{"compound": "CaF6Li2Sr", "space_group": "Cm, no. 8", "method": "HSE06, on the structure from HSE06, of the electrons alone", "index of refraction calculated with HSE06": 1.469, "birefringence at the HSE06 level": 0.021}
{"compound": "CsCuS", "space_group": "Cmcm, no. 63", "method": "HSE06, on the structure from r2SCAN+rVV10, of the electrons alone, at long wavelengths", "index of refraction calculated with HSE06": 1.904, "birefringence at the HSE06 level": 0.375}
{"compound": "Li5NCl2", "space_group": "R-3m", "method": "HSE06, on the structure from r2SCAN, of the electrons alone, at long wavelengths", "index of refraction calculated with HSE06": 1.820, "birefringence at the HSE06 level": 0.018}